crystal & space group & case & functional & remark & result & observed \\
\hline
orthorhombic Cs$_{2}$SeS$_{2}$ & Cmc2$_{1}$, orthorhombic & - & r2SCAN+D3(BJ)-ATM & - & volume 34.7 Å³/atom & - \\
rhombohedral Mg$_{3}$ZnGe$_{2}$O$_{8}$ & R$\bar{3}$m, rhombohedral & - & DFT (PBEsol) & - & mean electron mass 0.29 m_e & - \\
D022 TaPd$_{3}$ & I4/mmm, tetragonal & - & DFT (PBEsol) & - & density of states within about 0.2 eV of the Fermi level 0.354 states/eV per atom; mean Fermi velocity 5.319 10⁵ m/s; Drude plasma energy (mean over directions) 4.472 eV; Drude plasma energy (in the basal plane) 4.662 eV; Drude plasma energy (along c) 4.065 eV; resistivity times mean free path, ρλ (mean over directions) 14.87 10⁻¹⁶ Ω m² & - \\
triclinic MgBi$_{2}$F$_{12}$ & P$\bar{1}$, triclinic & - & HSE06+D3(BJ) & - & bulk modulus 19 GPa & - \\
MnPd2Cu & Fm-3m & - & DFT (r2SCAN) & - & density 9.795 g/cm³; mean distance to the nearest neighbour 2.632 Å; lattice constant a 6.079 Å; mean distance from the Mn site to its 8 nearest neighbours 2.632 Å & - \\
tetragonal CaZn$_{2}$AlSi & I$\bar{4}$m2, tetragonal & - & DFT (PBEsol) & - & resistivity times mean free path, ρλ (along c) 124.5 10⁻¹⁶ Ω m² & - \\
orthorhombic ordered In$_{0.2}$Al$_{0.8}$P & Imm2, orthorhombic & - & DFT (PBEsol) & - & longitudinal speed of sound in a polycrystal 6.887 km/s; transverse speed of sound in a polycrystal 3.809 km/s; elastic Debye temperature 455.6 K & - \\
tetragonal In$_{2}$GaAlAs$_{4}$ & P$\bar{4}$m2, tetragonal & - & PET-OMAD-S (machine-learned potential) & - & energy of formation -0.27 eV/atom & - \\
triclinic SnZrICl$_{5}$ & P1, triclinic & - & DFT (r2SCAN) & doubtful: this method may have relaxed the cell to another structure than the given one & mean electron mass 1.38 m_e & - \\
Ti$_{3}$AlN$_{2}$ MAX phase & - & - & DFT (LDA) & - & computed band gap 0.00 eV & - \\
hexagonal CuAgBi & P6$_{3}$mc, hexagonal & cell parameters taken from CuInBi & DFT (PBEsol) & - & density of states within about 0.2 eV of the Fermi level 0.434 states/eV per atom & - \\
tetragonal K$_{2}$HgSnSe$_{4}$ & I$\bar{4}$2m, tetragonal & at a pressure of 2 GPa & MVS & - & computed band gap 2.55 eV & K2HgSnSe4 (tetragonal) at ambient pressure: band gap = 2.01 eV \\